DFT results

Calculations on rhombohedral SiGeSb2Se6 (R-3) (R-3-type order, 0% pairs of dissimilar atoms) with HSE06+D3 yield a calculated band gap of 0.96 eV.

Calculations on orthorhombic YAuOS (Cmme) with evGW0@PBEsol yield a calculated smallest direct gap of 0.658 eV.

With PET-OMat-S (machine-learned potential), we obtain for orthorhombic PtNi6AgAl8 (Cmmm) a lowest optical phonon at the zone centre (negative if imaginary) of 44.27 cm⁻¹.

Calculations on monoclinic YAgSe2 (C2/m) (ε_biax = -3% in the (100) plane) with SCAN+rVV10 yield a hole mass (harmonic mean over directions) of 0.370 m_e.

Calculations on rhombohedral CsDyO2 (R-3m) with HSE06 yield a calculated band gap of 0.00 eV.

Calculations on orthorhombic Sr2Cu3O5 (Immm) ([010], [001] shear strain component = +0.75%) with r2SCAN yield a mean distance to the nearest neighbour of 2.077 Å, a shortest distance from O to its first shell of neighbours of 1.921 Å and a longest distance from O to its first shell of neighbours of 2.134 Å.

With HSE06, we obtain for Fe2OTeCl2 (Pmmn) (at 1 GPa) a calculated band gap of 0.00 eV.

With r2SCAN, we obtain for hexagonal Zr4HfSiN2 (P-6m2) a lattice constant a of 3.250 Å, a lattice constant c of 14.57 Å, a density of 7.467 g/cm³, a mean distance to the nearest neighbour of 2.462 Å, a shortest distance from N to its first shell of neighbours of 2.278 Å and a longest distance from N to its first shell of neighbours of 2.281 Å.

With PBEsol, we obtain for rhombohedral Y8Te3 (R-3m) a formation energy of -0.62 eV per atom.

With PBEsol, we obtain for trigonal Ni2Mn (P-3m1) (remark: not the ground state) a volume of 10.9 Å³ per atom.

With HSE06, we obtain for Zr4CoSi4 (C2/m) a calculated band gap of 0.00 eV.

With LDA, we obtain for rhombohedral Sr8CuN4 (R-3m) a density of states within about 0.4 eV of the Fermi level of 0.275 states/eV per atom.

With HSE06, we obtain for tetragonal Ca2MgPt4Al3 (P-4m2) a calculated band gap of 0.00 eV.

With rev-vdW-DF2, we obtain for HfVSnS6 (P3m1) (spins ferromagnetic) a net magnetic moment of 0.11 μB per atom.

With MACE-MPA-0 (machine-learned potential), we obtain for trigonal BaZrPd2Sb2 (P-3m1) an elastic constant C44 of 31.00 GPa, a Poisson's ratio (Hill average) of 0.301, a longitudinal speed of sound in a polycrystal of 3.501 km/s, a transverse speed of sound in a polycrystal of 1.867 km/s and an elastic Debye temperature of 211.9 K.

With optB88-vdW, we obtain for monoclinic Nb2Sn3S10 (C2/m) ([010], [100] shear strain component = +3%) (remark: doubtful) a hole mass (harmonic mean over directions) of 0.852 m_e.

With PBEsol, we obtain for Ti3MoRh2 (P-3m1) a calculated band gap of 0.00 eV.

Calculations on Li5Co2S4Br (Imm2) with PET-OMat-S (machine-learned potential) yield a shear modulus (Hill average) of 15.83 GPa, a Young's modulus (Hill average) of 40.16 GPa, a Poisson's ratio (Hill average) of 0.268, a longitudinal speed of sound in a polycrystal of 4.101 km/s, a transverse speed of sound in a polycrystal of 2.309 km/s and an elastic Debye temperature of 298.6 K.

Calculations on tetragonal Ir2RhCo4Ni (P4/mmm) with HSE06 yield a density of states within about 0.2 eV of the Fermi level of 0.527 states/eV per atom, a spin polarisation near the Fermi level of -49.86 % and a largest spin moment on one atom of 2.263 μB.

Calculations on CuIrAl10 (Pmmm) (+2.25% shear strain between [010] and [001]) with PBEsol yield a density of states within about 0.4 eV of the Fermi level of 0.339 states/eV per atom, an energy relative to the unstrained cell of 0.779 meV/atom and a shear stress of 0.710 GPa.

With G0W0+BSE, we obtain for tetragonal Ba2AgLiTe2F2 (P-4m2) ([001], [100] shear strain component = +6.75%) a reflectance at 589 nm of 17.06 % and a refractive index at 589 nm of 2.407.

Calculations on CuNb2O6 (C2/m) with PBEsol (remark: not the ground state) yield a lowest optical phonon at the zone centre (negative if imaginary) of -104.4 cm⁻¹.

With vdW-DF, we obtain for cubic Sr6Ga2O (Fm-3m) a density of states within about 0.2 eV of the Fermi level of 1.264 states/eV per atom.

Calculations on orthorhombic SrCaIrPtSn4 (Amm2) ((001)-plane biaxial strain: +1%, cell clamped out of plane) with BEEF-vdW yield a density of states within about 0.2 eV of the Fermi level of 0.413 states/eV per atom.